DFT results

MgZnO2 (P4/mmm), +1.5% uniaxial strain along [110]; HSE06+BSE; BSE refractive index at 589 nm 2.040
CoPd5 (Cmmm); PET-OMat-S (machine-learned potential); polycrystalline shear modulus in the Voigt-Reuss-Hill approximation 57.27 GPa; VRH Young's modulus 153.0 GPa; ν_VRH 0.336; polycrystalline P-wave velocity 4.565 km/s; isotropic aggregate V_S 2.269 km/s; Debye temperature derived from elastic moduli 309.4 K
Sc2IrAg (P4/mmm); MACE-MPA-0 (machine-learned potential); second-order elastic constant C44 54.37 GPa; ν_VRH 0.324; polycrystalline P-wave velocity 4.282 km/s; isotropic aggregate V_S 2.183 km/s; Debye temperature derived from elastic moduli 275.2 K
RaS2 (C2/c), biaxially strained by +0.8% in the (001) plane; r2SCAN; strain energy 0.599 meV/atom; ⟨σ_∥⟩ (tension positive) 0.362 GPa
TiMoPd (P4/nmm); PBEsol; bulk modulus 200 GPa
Pt2Cd3 (P-3m1); r2SCAN; lowest zone-center optical phonon frequency (negative if imaginary) 72.70 cm-1
Pd2HfGe2 (I4/mmm); PET-OMat-S (machine-learned potential); enthalpy of formation -0.46 eV/atom
Ti3W2 (R-3m); LDA; average DOS within approximately ±0.2 eV of the Fermi level 1.229 states/eV per atom
Hf2PtSSe5 (P3m1), at p = 4 GPa; HSE06 (remark: doubtful); computed energy band gap 0.22 eV
WTi3N4 (P3m1); r2SCAN; average DOS within approximately ±0.2 eV of the Fermi level 0.652 states/eV per atom
NaCuC2 (P4/mmm), +2% biaxial strain in the (110) plane; PBEsol (remark: doubtful); static dielectric constant ε_0 6.8
cobalt monoboride (Cmcm), [010], [100] shear strain component = +2.25%; MACE-MPA-0 (machine-learned potential) (remark: without LO-TO splitting); top zone-centre optical mode 670 cm-1
TlSnSe3 (P-31m); LDA; average DOS within approximately ±0.2 eV of the Fermi level 0.123 states/eV per atom
SnPS3 (R-3), under uniaxial strain of -1% in the [11-20] direction; r²SCAN+rVV10; strain energy -0.080 meV/atom; stress along the uniaxial loading direction (positive for tension) 0.081 GPa
CoTe5 (P2/m); LDA; cell volume per atom 27.4 Å³ per atom
BaNi3Li2 (P6/mmm), in the unit cell of BaNi3Zn2; PBEsol+DMFT; largest paramagnetic-state d-shell local moment at long times 0.106 Bohr magnetons; largest instantaneous d-shell moment m_inst 0.910 Bohr magnetons; quasiparticle mass renormalisation 1.512
Ag2TlPBr6 (R-3); optPBE-vdW; cell volume per atom 31.9 Å³ per atom
CoCu2Al (Pmmm); r2SCAN; average DOS within approximately ±0.2 eV of the Fermi level 0.513 states/eV per atom; mean Fermi velocity ⟨v_F⟩ 3.428 10⁵ m/s; orientationally averaged unscreened plasma frequency 4.442 eV; orientationally averaged ρλ figure of merit 12.10 10⁻¹⁶ Ω m²
Sn7Ge4Si (P3m1); r²SCAN+SOC; enthalpy of formation 0.10 eV/atom
titanium(IV) sulfide (R-3m); r²SCAN+D3(BJ)+SOC (remark: doubtful: the gap is so narrow that the bands may be crossed or inverted); computed direct band gap 0.553 eV
YNi4Ga (Cmmm); PBEsol; enthalpy of formation -0.51 eV/atom
LiScPtSn (F-43m), biaxially strained by +1% in the (001) plane; r2SCAN; strain energy 1.473 meV/atom; ⟨σ_∥⟩ (tension positive) 1.506 GPa
ordered RhGa0.25Al0.75 (P4/mmm); PBEsol (remark: without LO-TO splitting); top zone-centre optical mode 383 cm-1
Ba2Al2O5 (I-42m); r²SCAN+D3(BJ); cell volume per atom 14.1 Å³ per atom